DFT results

C4H12CuN2O4 (P2_1/c), at a pressure of 1 GPa | PBEsol+U+SOC (remark: doubtful) | directional harmonic mean hole mass ⟨1/mh*⟩⁻¹ 4.364 m_0
Ba3RhC3N3 (P6_3/m), at a pressure of 6 GPa | DFT (r2SCAN) | directional harmonic mean hole mass ⟨1/mh*⟩⁻¹ 1.105 m_0
C8H12 (C2/c), at 2 GPa | DFT (LDA) | directional harmonic mean hole mass ⟨1/mh*⟩⁻¹ 4.610 m_0
HfZr2S3Se3 (Cm) | rev-vdW-DF2 | directional harmonic mean hole mass ⟨1/mh*⟩⁻¹ 0.292 m_0
C7H3F2N (P2_1/m), at a pressure of 2 GPa | r2SCAN+D3(BJ) (remark: doubtful) | directional harmonic mean hole mass ⟨1/mh*⟩⁻¹ 2.489 m_0
C3H9ClSi (P2_1/m), at a pressure of 8 GPa | DFT (LDA) | directional harmonic mean hole mass ⟨1/mh*⟩⁻¹ 1.267 m_0
corundum-type In2S3, +0.75% axial strain in the [0001] direction | DFT (r2SCAN) | directional harmonic mean hole mass ⟨1/mh*⟩⁻¹ 0.709 m_0 | strain energy 0.371 meV atom⁻¹ | stress along the uniaxial loading direction (positive for tension) 0.708 GPa
potassium cadmium titanium oxide (K2CdTiO4) (I-4), [001]–[110] shear strain: +3.38% | r2SCAN+D3(BJ)-ATM (remark: doubtful) | directional harmonic mean hole mass ⟨1/mh*⟩⁻¹ 4.721 m_0
alpha-WO3 (P4/ncc), +1.5% axial strain in the [001] direction | vdW-DF3-opt1 (remark: doubtful) | directional harmonic mean hole mass ⟨1/mh*⟩⁻¹ 1.839 m_0
ordered TlGaSe0.5Te1.5 (Fmm2) | optB88-vdW | directional harmonic mean hole mass ⟨1/mh*⟩⁻¹ 0.369 m_0
Sn3WN6 (Cmc21) | DFT-PBEsol (remark: doubtful) | directional harmonic mean hole mass ⟨1/mh*⟩⁻¹ 0.860 m_0
Cd4Se3Te (Cm) | DFT-PBEsol | directional harmonic mean hole mass ⟨1/mh*⟩⁻¹ 0.137 m_0